Computed values

| Crystal | Space group | Case | Theory | Result |
|---|---|---|---|---|
| Hg$_{5}$ZnS$_{3}$Se$_{3}$ | P3m1 | iodine replacing selenium (ISe) (site 1 of 3), on 1 of 9 sublattice sites | r²SCAN | cell parameter a 4.233 Å; c-axis lattice parameter 21.07 Å; average distance from the dopant site to its 4 nearest neighbors 3.107 Å; change in average atomic volume 2.371 % |
| Lu$_{3}$NiPd$_{2}$Pb$_{3}$ | P$\bar{6}$ | - | GGA-PBEsol | cell volume per atom 20.7 A^3/atom |